We ran r2SCAN+D3(BJ)-ATM on the point defect Cl$_\text{O}$ (3-fold site) in monoclinic Y$_2$ScAlO$_6$ [C2/m] (1 in 36) and found that its net μ$_{spin}$ per cell is 1 μ_B and its maximum spin magnetic moment on a single atom is 0.099 μ_B.

We ran hybrid DFT (HSE06) on the neutral point defect P$_\text{Sb}$ in trigonal In$_3$PSb$_2$ [P-3m1] (24-atom cell, from the pure elements) (remark: doubtful: it includes the strain energy of another functional's geometry) and found that its formation enthalpy is 0.11 eV.

We ran DFT (r2SCAN) on the (100) facet of alpha-vanadium(V) oxide [Pmmn] (8.8 Å film) and found that its IP is 7.54 eV.

When Ag substituting for Ni in HfNi2Si2 [I4/mmm] (1 in 10) is calculated with DFT-PBEsol, the average DOS within approximately ±0.4 eV of the Fermi level is 0.511 states/eV per atom.

When the point defect Li$_\text{Nb}$ in hexagonal Nb$_3$S$_4$ [P6$_3$/m] (1 in 12) is calculated with hybrid DFT (HSE06), the average DOS within approximately ±0.4 eV of the Fermi level is 0.265 states/eV per atom.

When a freestanding sheet of monoclinic HgTeSe$_2$ [C2/m] (2 layers) is calculated with r2SCAN+D3(BJ), the IP is 5.06 eV.

When tetragonal CrRu$_2$Zn [P4/mmm] is calculated with DFT (LDA) (remark: doubtful: it includes the strain energy of another functional's geometry), the E$_f$ is 0.05 eV atom⁻¹.

When monoclinic BaCoS$_2$O$_8$ [C2/m] is calculated with WC, the maximum spin magnetic moment on a single atom is 2.567 μ_B.

We ran DFT-PBEsol on the (110) facet of cubic K$_2$NiF$_6$ (potassium hexafluoronickelate(IV)) [Fm-3m] (11.4 Å film) and found that its IP is 7.90 eV.

We ran hybrid DFT (HSE06) on monoclinic Pd$_3$Ni$_7$ [C2/m] (remark: doubtful: it includes the strain energy of another functional's geometry) and found that its E$_f$ is -0.17 eV atom⁻¹.

When the (001) surface of Cd4HgO5 [I4/m] (7.1 Å film) is calculated with N12 (remark: doubtful), the electron work function is 4.82 eV.

When the (001) facet of orthorhombic SnO$_2$ (tin dioxide) [Pnma] (5.6 Å film) is calculated with DFT-PBEsol, the γ$_{surf}$ is 0.78 J m-2.